When Pt5RuNi6 (Immm, No. 71) is calculated with r²SCAN, the magnitude of the Ni spin magnetic moment with spin-orbit coupling is 0.91 Bohr magnetons, the magnitude of the Ru spin magnetic moment with spin-orbit coupling is 1.58 Bohr magnetons, the magnitude of the Pt spin magnetic moment with spin-orbit coupling is 0.36 Bohr magnetons and the net μ_spin (SOC) is 8.47 μB per formula unit.

When Pd3MoV (C2/m, No. 12) is calculated with r²SCAN, the Mo quadrupolar coupling constant CQ (absolute value) is 0.754 MHz and the highest-frequency Mo NQR line is 0.220 MHz.

We ran r²SCAN with spin–orbit coupling on Y3BO6 (Cmc21) and found that its spin splitting ΔEVB is 0.00 meV and its spin-splitting energy ΔE (CB) is 0.00 meV.

When weberite-type TaLa3O7 is calculated with r²SCAN, the C44 is 93.9 GPa, the C55 is 71.5 GPa and the C66 is 68.5 GPa.